When a neutral Li atom interacting with a neutral Ca atom in vacuum (lowest potential curve found, separated-atom asymptote set to zero) is calculated with scalar-relativistic r²SCAN (remark: not checked against measurements), the potential energy of interaction with the atoms 2.2 Å apart is 0.836 eV, the potential energy of interaction with the atoms 2.4 Å apart is 0.420 eV, the potential energy of interaction with the atoms 2.6 Å apart is 0.137 eV, the potential energy of interaction with the atoms 2.8 Å apart is -0.183 eV and the potential energy of interaction with the atoms 3 Å apart is -0.363 eV.
When the adsorbed product of the step O-H* + O-WF5* → (O)2WF4* + HF (earlier: WF6 binds at O-H and loses F as HF) on SiO2 (amorphous, 4.1 surface OH per nm²) (areal coverage of 0.69 per square nanometer) is calculated with r²SCAN on r²SCAN+rVV10 geometries (remark: one small patch, and a learned potential made the glass; the surface is metastable, as it has a lower form; the product may have lower forms), the adsorption-induced vacuum level shift ΔE_vac (relative to the surface without adsorbate) is 0.21 eV.
We ran HSE06 on Se-site P in free-standing 2H-WSe2 single layer and found that its thermodynamically stable charge state with the Fermi level at mid-gap is -1 e, its upper end of the range of stable charges is 0.00 e and its lowest stable charge state is -1 e.
We ran HSE06 + Boltzmann transport with a constant mean free path on Lu4B3C4 [P-1] (r2SCAN structure, axes a < b < c) (remark: the same calculation in r2SCAN missed its lab check; the mean Hall coefficient's sign depends on the scattering that is assumed; so anisotropic that a polycrystal's value can lie far from the mean) and found that its Hall carrier density at 295 K from the absolute value of the average Hall coefficient is 38.4 ×10²² cm⁻³ and its Hall mobility at 295 K normalized to a 1 nm mean free path is 0.0619 cm²/Vs.
When an In atom (bonded to 5 O at 2.01 to 2.20 Å) in underdense amorphous InGaZnO4 of density 5.53 g/cm³ (pristine, quenched model 4) is calculated with r²SCAN with semicore states (remark: such values missed their lab check, which had only other elements; a learned potential made the glass), the C_Q(¹¹⁵In) is -135 MHz.
When H diffusion in bulk hcp Ru is calculated with r²SCAN (remark: this method missed its lab check), the activation enthalpy of diffusion, including any defect formation enthalpy is 0.52 eV.
When the reaction [C2F3O2]* + MoCl5 → Cl* + [C2F3O2]MoCl4 at a full inhibitor layer of CF3COOH (bound by CF3COOH + NH2* → C2O2F3* + NH3; 3.4 per nm²) on amorphous Si3N4 with 4.3 NH2 and 4.3 NH per nm² (1.16 nm² cell, gas at 10 Pa) is calculated with transition-state theory on r²SCAN+rVV10 (remark: not checked against measurements; its edge-sharing tetrahedra may be unusually reactive; one patch of a glass that a learned potential made; the slab has a lower form; with estimated vibrations), the log10 of the pre-exponential factor for the reaction from the adsorbed state in s⁻¹ at 400 °C is 10.7 and the lg(k/s⁻¹) for the reaction starting from the adsorbed state, 400 °C is -4.5.
We ran LDA on rutile-phase TiO2 containing 2 In in place of Ti and 1 vacant O site per 8 formula units (lowest-energy ordering found, stress-free Imm2 structure, ideal rutile setting with a ≤ b) (remark: not checked against measurements; undoped rutile TiO2 comes out much too soft; includes local shifts around the defects) and found that its mean polar off-centring of titanium along the a axis is 0.062 Å, its average polar shift of Ti in the b direction is 0.062 Å, its average c-axis polar displacement of titanium atoms is 0.000 Å and its formal-charge ionic polarization is 9.4 μC/cm2.
When the surface reaction Ti(NH2)F_ads → Ti(NH2)_ads + F_ads on TiN(100), N/Ti termination is calculated with harmonic transition-state theory on r²SCAN+rVV10//rev-vdW-DF2 (remark: the same calculation in rev-vdW-DF2 missed its lab check on barriers), the log10(k_1/s⁻¹), forward step, T = 200 °C is -7.5, the log10(k_1/s⁻¹), forward step, T = 300 °C is -3.7, the log10(k_1/s⁻¹), forward step, T = 400 °C is -1.1 and the common logarithm of the rate constant of the back reaction in s⁻¹ per site, at 300 °C and unit coverages is 9.2.
We ran r²SCAN on hexagonal SiC [P63mc, no. 186] (4H structure, (0001)[2-1-10] shear strain applied, other strain components free to relax) (remark: this method missed its lab check) and found that its theoretical shear strength at the first true-stress peak is 35.3 GPa and its ideal-strength-to-shear-modulus ratio is 0.204.
When a neutral V atom interacting with a neutral Ir atom in vacuum (head-on impact, CM-frame energies, lowest electronic state obtained) is calculated with scalar-relativistic PBE0 (remark: not checked against measurements), the classical turning point at 300 eV is 0.847 Å, the classical turning point at 1000 eV is 0.636 Å and the classical turning point at 3000 eV is 0.4565 Å.
We ran r²SCAN on Ru at the Σ13 (431)[-111] symmetric tilt grain boundary in bcc Mo (substituting for Mo 1.7 Å from the boundary plane, one solute atom per 1.01 nm²) (remark: this method missed its lab check) and found that its energy change on moving the solute from a substitutional site in bulk Mo to the segregation site is -0.51 eV.
When a B interstitial defect in m-HfO2 (charge -2, spin 1/2, about C1 symmetry, nucleus: Hf with 7 O at 2.12 to 2.34 Å and 1 B at 2.26 Å, 2.26 Å from the atom with the most spin) is calculated with r²SCAN on HSE06 geometries (remark: hardly checked against measurements for such a metal; this charge is never the stable one; the orbital term is left out, and may be large; the isotropic part lacks core polarization), the isotropic hyperfine coupling constant of ¹⁷⁷Hf is 11.0 MHz and the ¹⁷⁷Hf anisotropic hyperfine parameter b (A∥ = a + 2b) is 2.62 MHz.
When a vacancy of O at the head-to-tail 90° domain wall on (101) in tetragonal PbTiO3 (charge +2, defect at (0.5, 0, 0.5) of the non-polar parent's cell, one defect per 89 Å² of wall) is calculated with r²SCAN on r²SCAN+rVV10 geometries (remark: not checked against measurements; the periodic cell distorts the wall's potential step; uncorrected for its images' field, which can attract the wall), the binding energy of the defect to the domain wall, positive for attraction is 0.252 eV and the absolute energy difference between the two domains is 0.002 eV.
We ran r²SCAN ΔSCF on r²SCAN+rVV10 geometries on a surface Si atom (bonded to 3 Si, and to Cl of the adsorbate; 1.5 Å below the adsorbate-free surface's top heavy atom) beside reacted SiHCl3 (split into Cl2FHSi (with F from the slab, with no bond to the surface) and Cl (on Si)) on Si(100)-(2×1) with the dangling bond of every dimer atom saturated by one F (areal coverage of 0.85 per square nanometer) (remark: its lab check passed, but had no case like this; other products may be lower) and found that its Si 2p3/2 BE (vs. E_vac of the adsorbate-free surface, one-point calibration to experiment) is 106.38 eV, its Si 2p3/2 chemical shift referenced to the substrate's own Si 2p3/2 line is 0.83 eV, its Si 2p3/2 initial-state shift vs. the substrate line is 0.58 eV and its Si 2p3/2 final-state shift vs. the substrate line is 0.25 eV.
We ran harmonic transition-state theory on optB88-vdW//rev-vdW-DF2 on the reaction CCCHO* + O* → CCCO* + OH* on Rh(211) (remark: the same calculation in rev-vdW-DF2 missed its lab check on barriers) and found that its common logarithm of the rate constant of the forward reaction in s⁻¹ per site, at 200 °C and unit coverages is 1.2, its common logarithm of the rate constant of the forward reaction in s⁻¹ per site, at 300 °C and unit coverages is 3.3, its common logarithm of the rate constant of the forward reaction in s⁻¹ per site, at 400 °C and unit coverages is 4.7 and its common logarithm of the rate constant of the back reaction in s⁻¹ per site, at 300 °C and unit coverages is -1.7.
We ran r²SCAN on r²SCAN+rVV10 geometries on a Br atom (bonded to Zr of the surface) of reacted HBr (split into Br (on Zr) and H (on O)) on pristine monoclinic ZrO2(-111) (areal coverage of 0.75 per square nanometer) (remark: other products may be lower) and found that its Bader effective charge of bromine in the ground state is -0.70 e, its Bader charge of Br with the core hole (hole charge included) is 0.04 e and its core-hole-induced increase in the adsorbate's Bader electron count (overestimates CT) is 0.26.
We ran rev-vdW-DF2 on dissociation of adsorbed N2 into 2 N adatoms on the Al-terminated RuAl(100) surface and found that its N–N distance at the transition state (breaking bond) is 2.03 Å, its imaginary frequency of the transition state (magnitude, rigid slab) is 402 cm^-1, its net charge on the adsorbate at the saddle point (Bader partitioning) is -3.07 e and its E_ZPE(TS) − E_ZPE(IS) is -0.05 eV.
When an O atom (bonded to 2 In, 1 Ga and 1 Zn; 2.70 Å from the defect) at an O vacancy (charge 0; the missing O was bonded to 2 In and 1 Ga; nearest metals In at 2.0 Å, In at 2.4 Å, Ga at 2.6 Å, Zn at 3.1 Å and In at 3.8 Å) in amorphous 1:1:2 indium-gallium-zinc oxide is calculated with LAK on r²SCAN geometries (remark: such values missed their lab check; a learned potential made the glass), the C_Q(¹⁷O) is 2.20 MHz.
We ran r²SCAN+rVV10 on Sr-doped rutile TiO2 with 1 Sr replacing Ti and 2 interstitial H per 16 formula units (minimum-energy configuration among those examined, no residual stress, sp. gr. P1, rutile parent-cell axes (a ≤ b)) (remark: not checked against measurements; the rutile cell can't hold a distortion that may lower it) and found that its a-axis length is 4.580 Å, its b is 4.713 Å, its c is 3.011 Å, its cell volume per formula unit is 32.49 Å3 and its maximum angular distortion of the unit cell from 90° is 1.7 deg.
We ran LAK on r²SCAN geometries on an In atom (with a share of the trapped electrons; neighbours O at 2.22, 2.22, 2.24 and 2.24 Å; nearest metal In at 2.75 Å; 3.97 Å from the defect) at interstitial H (charge -1; as a hydroxyl; nearest metals Zn at 2.6 Å, In at 2.6 Å, Zn at 3.0 Å, In at 3.0 Å and In at 3.2 Å) in amorphous In-Ga-Zn oxide (In:Ga:Zn = 5:1:3) (remark: such values missed their lab check, which had only other elements; a learned potential made the glass; it may ionize in a larger cell; metals trap two of the electrons, and in HSE06 such forms are almost never as stable as charge +1; includes a lasting rearrangement of the glass) and found that its C_Q(¹¹⁵In) is -165 MHz and its EFG asymmetry parameter η is 0.72.
We ran B2GP-PLYP-D3(BJ)//ωB97X-D3(BJ) on the gas-phase ion-pair formation e⁻ + WCp → W⁺ + Cp⁻ + e⁻ (remark: not checked against measurements; a ground state's spin is unsure; a structure keeps a stray imaginary mode) and found that its 0 K thermochemical threshold energy is 9.48 eV.
We ran r²SCAN on a Zn atom (bonded to 5 O; 3.11 Å from the defect) at an O vacancy (charge +2; the missing O was bonded to 1 Ga and 3 Zn; nearest metals Zn at 2.2 Å, Zn at 2.4 Å, Ga at 2.4 Å, Zn at 2.6 Å and Ga at 3.1 Å) in amorphous 1:1:4 indium-gallium-zinc oxide (remark: not checked against measurements; a learned potential made the glass; without the cell's charged background, about 0.2 eV higher per unit of positive charge; with the core hole its sign may differ) and found that its initial-state Zn 1s core-level binding energy shift relative to the Zn average in the defect-free film is -0.04 eV and its initial-state zinc 1s core-electron binding energy minus that of the same atom without the defect is -0.35 eV.
When the gas-phase dissociative electron attachment e⁻ + ZrCl(OMe)2 → ZrCl(OMe) + OCH3⁻ is calculated with PBE0-D3(BJ)//ωB97X-D3(BJ) (remark: not checked against measurements; a ground state's spin is unsure), the 0 K thermochemical threshold energy is 3.65 eV.
We ran ωB97M-V//r²SCAN+rVV10 on the reaction Zn* + F* + Sn(acac)2(g) → Zn(acac)* + SnF(acac)(g) at the added Zn atom (originally bonded to 5 F) on ZnF2(110) with one added ZnF2 unit (1.65 nm² cell) (remark: not checked against measurements) and found that its reaction energy of the ligand uptake step is -1.13 eV.
When gaseous TeH(SMe) (name: hydrido(methanethiolato)tellurium) is calculated with ωB97X-D3(BJ), the energy of zero-point vibrations is 1.259 eV, the lowest harmonic vibrational wavenumber is 163 cm^-1 and the ω_max (harmonic) is 3178 cm^-1.
We ran LAK on r²SCAN geometries on an O atom (bonded to 3 In and 1 Zn; 3.42 Å from the defect) at an O vacancy holding one H (charge +1; as H on metal; the missing O was bonded to 4 In; nearest metals In at 2.0 Å, In at 2.3 Å, In at 2.5 Å, In at 2.7 Å and In at 3.6 Å) in amorphous 2:1:1 indium-gallium-zinc oxide (remark: such values missed their lab check; a learned potential made the glass) and found that its C_Q(¹⁷O) is -3.85 MHz.
We ran binary-encounter-Bethe (BEB) theory on Hartree-Fock orbitals with an ωB97M-V threshold on gaseous n-C3F7 (name: heptafluoropropyl radical) (remark: not checked against measurements) and found that its electron-impact TICS at 100 eV is 10.1 Å², its electron-impact TICS at 200 eV is 9.70 Å², its electron-impact TICS at 500 eV is 6.63 Å² and its electron-impact TICS at 1000 eV is 4.28 Å².
When a Ga atom (neighbours O at 1.82, 1.86, 1.86 and 1.92 Å; nearest metal Ga at 3.06 Å; 2.2 Å from the defect) at an O vacancy (charge +2; the missing O was bonded to 3 Ga; nearest metals Ga at 2.0 Å, Ga at 2.1 Å, Ga at 2.2 Å, Ga at 2.9 Å and Ga at 3.5 Å) in amorphous 1:4:1 indium-gallium-zinc oxide is calculated with HSE06 on r²SCAN geometries (remark: such values missed their lab check; a learned potential made the glass; includes a lasting rearrangement of the glass), the ⁷¹Ga C_Q is 29.6 MHz and the EFG asymmetry parameter η is 0.23.
When Al–F scission in adsorbed Al(N(CH3)2)3F yielding surface-bound Al(N(CH3)2)3 and F fragments on Al/Ir-terminated IrAl(110) is calculated with RPBE//rev-vdW-DF2, the activation energy from the adsorbed reactant is 0.69 eV.
We ran RPBE on rescaled rev-vdW-DF2 geometries on outward diffusion of H at the ferromagnetic Co(0001) surface (H areal density 2.1 nm⁻², from the energetically preferred site 2.15–4.3 Å below the surface to that in the top 2.15 Å) and found that its ZPE-uncorrected overall barrier is 0.63 eV.
We ran GGA-PBEsol on the Σ43 (335)[1-10] symmetric tilt grain boundary in fluorite CoSi2 (remark: not checked against measurements; may include another fault beside the boundary; a lower structure may exist; may depend on the cell's size) and found that its work of separation is 3.12 J/m2.